DFT-r2SCAN gives Al4Os4Ge3 (P-4c2) a theoretical density of 11.16 g/cc, a decomposition energy (negative if stable) of 51 meV atom⁻¹ and a cohesive energy of 5.64 eV/atom.

DFT-HSE06 gives CrCoO3 (R-3) a theoretical lowest direct bandgap of 3.83 eV.

DFT-HSE06 gives Ga2Ca2O5 (Pbca) a volume per atom of 12.8 A^3/atom.

DFT-HSE06 gives Mg4Sb2Te (R-3m) a theoretical energy band gap of 0.70 eV.